Computed values

formula & symmetry & functional & lowest optical phonon at the zone centre (negative if imaginary) [cm⁻¹] \\
\hline
CeRuSbO & P4/nmm, #129 & MACE-MPA-0 (machine-learned potential) & 71.37 \\